Computed values

bond-breaking step that turns adsorbed SiHCH3 into adsorbed SiCH3 plus hydrogen adatom on Co/Si-terminated CoSi2(110) by r2SCAN+rVV10//rev-vdW-DF2 (remark: the same calculation in rev-vdW-DF2 missed its lab check) => forward barrier Ea,fwd, referenced to the adsorbed reactant 0.08 eV
imidazole adsorbed on hydroxylated monoclinic ZrO2(-111), with 4.5 bridging OH per nm², coverage 0.75 per nm², intact by RPBE-D3//r2SCAN+rVV10 (remark: not checked against measurements) => adsorbate binding energy Eb (more negative = stronger binding) -1.11 eV
bis(N,N'-diisopropylacetamidinato)iron adsorbed on bare Cu(111), 0.67 intact molecules per nm² by vdW-DF2 (remark: the same calculation in r2SCAN+rVV10 missed its lab check; partly dissociated, with a bond stretched by over 18%) => adsorbate binding energy Eb (more negative = stronger binding) -0.85 eV
gas-phase reaction Ru(EtCp)(dmpd) + C6H5OH → Ru(OC6H5)(dmpd) + EtCpH, second reactant: a molecular model of a phenolic hydroxyl; surface modeled: an oxidised carbon mask, or a resist; EtCpH: 1-ethylcyclopentadiene, dmpd: 2,4-dimethylpentadienyl by ωB97X-D3(BJ) => molar activation entropy from infinitely separated reactants along the singlet reaction path at 1 bar and 298 K -195.6 J/(mol K), ZPE(TS) − ΣZPE(isolated reactants) for the singlet path -10.0 kJ mol⁻¹